Formula & Case & Functional & Remark & Result \\
\hline
the reaction Ir(hfac)(CO)2* → Ir(CO)2* + hfac* on Ir(111) precovered with 5.0 O per nm² & 1.61 nm² cell, hfac: hexafluoroacetylacetonate & harmonic transition-state theory on r²SCAN+rVV10//rev-vdW-DF2 & the same calculation in rev-vdW-DF2 missed its lab check on clean surfaces' barriers; the barrier may be far too high, as the path may not begin at the reactant's lowest pose; DFT didn't follow the whole path; may be too fast, as any rise to the separated fragments isn't counted & log10 of the rate constant of the forward reaction in s⁻¹ at 200 °C 0.3; log10 of the rate constant of the forward reaction in s⁻¹ at 300 °C 2.4; log10 of the rate constant of the forward reaction in s⁻¹ at 400 °C 3.9; log10 γ (reaction probability per gas-phase collision with the surface, no blocking by the layer, 300 °C) 0.0 \\
gas-phase reaction MoCl5 + Si(OH)(NH2)3 → Mo(OSi(NH2)3)Cl4 + HCl & second reactant: a molecular model of a silanol on nitride; surface modeled: silicon nitride & ωB97X-D3(BJ) & the new group bends back onto the metal, which a surface may not allow & d(Mo–O) of the new bond in the first product 1.83 Å; Mayer bond order of the new Mo-O bond in the first product 1.10; q$_{Hirshfeld}$(Mo) in product 1 0.71 e \\